First-principles data

According to DFT (PBEsol), CuHf2As3 (space group P-4m2) (in the CuHf2Sb3 lattice) has a DOS within ~0.2 eV of E_F of 0.436 states/eV per atom.

According to LDA+SOC, D03-ordered triiron aluminide has a DOS within ~0.2 eV of E_F of 1.095 states/eV per atom, a maximum site-projected spin moment of 2.181 Bohr magnetons and a highest atom-resolved orbital moment m_L in absolute value of 0.047 Bohr magnetons. Experiment gives Fe3Al (Fm-3m) an ordered moment of 2.14 μB (D03, for Fe, the other Fe site, not Fe1).

At the SCAN level, SrPd2As2 (space group I4/mmm) shows a DOS within ~0.2 eV of E_F of 0.380 states/eV per atom.

According to r²SCAN+SOC, In2GeS (space group R-3m) has a DOS within ~0.2 eV of E_F of 0.388 states/eV per atom and a ⟨v_F⟩ of 8.128 10⁵ m/s.

At the DFT (PBEsol) level, BaPdNiSi (space group R3m) shows a DOS within ~0.2 eV of E_F of 0.651 states/eV per atom, a ⟨v_F⟩ of 5.004 10⁵ m/s, an arithmetic mean of the Voigt and Reuss shear moduli of 24.15 GPa, an aggregate Young's modulus Y (VRH) of 65.18 GPa, an elastic stiffness constant C11 of 127.7 GPa and an elastic stiffness constant C12 of 60.13 GPa.

According to r²SCAN-L, NiSn2 (space group Fm-3m) has a DOS within ~0.2 eV of E_F of 0.394 states/eV per atom.

At the DFT (r2SCAN) level, Zr3TiN (space group Pm-3m) shows a DOS within ~0.2 eV of E_F of 0.979 states/eV per atom, a polarization-averaged intraband plasma energy of 4.037 eV and an orientation-averaged ρλ product of 10.28 10⁻¹⁶ Ω m².

According to DFT (LDA), TiGaSi (space group Cmcm) has a DOS within ~0.2 eV of E_F of 0.504 states/eV per atom.

According to WC, ordered PdNiGe0.5Si0.5 (space group P4mm) has a DOS within ~0.2 eV of E_F of 0.165 states/eV per atom.

According to hybrid DFT (HSE06), TiVPd2Si4 (space group P4/mmm) has a DOS within ~0.2 eV of E_F of 0.469 states/eV per atom.

According to optB86b-vdW, In2GaTe3 (space group P-3m1) (-2% biaxial strain parallel to (0001)) has a DOS within ~0.2 eV of E_F of 0.392 states/eV per atom.

According to hybrid DFT (HSE06), AuCu6Si (space group P-6m2) (remark: doubtful) has a DOS within ~0.2 eV of E_F of 0.249 states/eV per atom.

At the WC level, WMoSn (space group I4/mmm) (-0.5% biaxial strain parallel to (001)) shows a DOS within ~0.2 eV of E_F of 0.345 states/eV per atom.

At the HSE06+D3(BJ) level, Hf3S4Te2 (space group C2/m) (+2% biaxial strain in the (100) plane) shows a DOS within ~0.2 eV of E_F of 0.036 states/eV per atom, an energy relative to the unstrained structure of 4.567 meV per atom and a mean biaxial stress (tension positive) of 1.442 GPa.

According to DFT (PBEsol), Ti3Ge (space group Pm-3m) has a DOS within ~0.2 eV of E_F of 1.290 states/eV per atom, a ⟨v_F⟩ of 2.391 10⁵ m/s, an arithmetic mean of the Voigt and Reuss shear moduli of 46.96 GPa, an aggregate Young's modulus Y (VRH) of 126.2 GPa, an elastic stiffness constant C11 of 154.8 GPa and an elastic stiffness constant C12 of 124.6 GPa.

At the DFT (r2SCAN) level, TiAu2 (space group I4/mmm) (-1.2% biaxial strain parallel to (100)) shows a DOS within ~0.2 eV of E_F of 0.459 states/eV per atom, a ⟨v_F⟩ of 3.151 10⁵ m/s, a spin polarization near the Fermi level of 42.17 %, a maximum site-projected spin moment of 0.451 Bohr magnetons, an energy relative to the unstrained structure of 1.310 meV per atom and a mean biaxial stress (tension positive) of -0.860 GPa.

At the hybrid DFT (HSE06) level, CoNi2Al (space group R-3m) (in the CoNi2Cu lattice) shows a DOS within ~0.2 eV of E_F of 0.527 states/eV per atom, a spin polarization near the Fermi level of -54.54 % and a maximum site-projected spin moment of 2.201 Bohr magnetons.

According to OFR2, RuCuAl2 (space group R3m) (in the AgCuAl2 lattice) has a DOS within ~0.2 eV of E_F of 0.558 states/eV per atom.

According to DFT (PBEsol), ordered Al0.5In0.5Sc (space group P4/mmm) has a DOS within ~0.2 eV of E_F of 0.902 states/eV per atom, a ⟨v_F⟩ of 2.871 10⁵ m/s, a Poisson's ratio (Voigt–Reuss–Hill average) of 0.263, a longitudinal sound velocity v_l (polycrystalline) of 5.348 km/s, a polycrystalline shear wave velocity of 3.032 km/s and a Θ_D (elastic) of 368.1 K.

According to PBEsol+SOC, TiAu5 (space group Cmmm) (under 20 GPa pressure) has a DOS within ~0.2 eV of E_F of 0.723 states/eV per atom, a maximum site-projected spin moment of 0.382 Bohr magnetons and a highest atom-resolved orbital moment m_L in absolute value of 0.011 Bohr magnetons.

According to hybrid DFT (HSE06), V3B4 (space group Immm) (on the lattice of Ti3B4) has a DOS within ~0.2 eV of E_F of 0.365 states/eV per atom.

According to DFT (r2SCAN), RhPtAs (space group F-43m) has a DOS within ~0.2 eV of E_F of 0.724 states/eV per atom, a ⟨v_F⟩ of 3.274 10⁵ m/s, a polarization-averaged intraband plasma energy of 4.373 eV and an orientation-averaged ρλ product of 13.52 10⁻¹⁶ Ω m².

At the DFT (LDA) level, α-Sn (space group Fd-3m) (at 0.5 GPa) shows a DOS within ~0.2 eV of E_F of 0.057 states/eV per atom.

At the DFT (LDA) level, Pb2ZnSnTe4 (space group R-3m) (on the lattice of Pb2CdSnTe4) shows a DOS within ~0.2 eV of E_F of 0.083 states/eV per atom.

At the r²SCAN+D3(BJ) level, Ti2Zn (space group P63/mmc) (in the Ti2Al lattice) (remark: doubtful: the cells may be in different spin or electronic states, so their differences needn't come from the stated change) shows a DOS within ~0.2 eV of E_F of 0.442 states/eV per atom.

At the WC level, Ta3MoN2 (space group P3m1) shows a DOS within ~0.2 eV of E_F of 0.494 states/eV per atom.

According to PBEsol+SOC, YPdMgGe2 (space group I-4m2) has a DOS within ~0.2 eV of E_F of 0.217 states/eV per atom.

According to HSE12s, ordered Hf0.5Zr0.5SiAs (space group P4mm) (remark: doubtful) has a DOS within ~0.2 eV of E_F of 0.260 states/eV per atom.

At the DFT (PBEsol) level, CaLaNi2Si4 (space group Amm2) (at 4 GPa) shows a DOS within ~0.2 eV of E_F of 0.413 states/eV per atom.

According to DFT (r2SCAN), Fr2WOCl5 (space group I4mm) (under 4 GPa pressure) has a DOS within ~0.2 eV of E_F of 0.406 states/eV per atom.

According to hybrid DFT (HSE06), Ti4C2SbTe (space group P-6m2) has a DOS within ~0.2 eV of E_F of 0.458 states/eV per atom.

According to DFT (PBEsol), Ta2W3V4 (space group P-3m1) has a DOS within ~0.2 eV of E_F of 1.103 states/eV per atom, an arithmetic mean of the Voigt and Reuss shear moduli of 56.87 GPa, an aggregate Young's modulus Y (VRH) of 158.0 GPa, an elastic stiffness constant C11 of 312.8 GPa, an elastic stiffness constant C12 of 197.1 GPa and an elastic stiffness constant C13 of 206.6 GPa.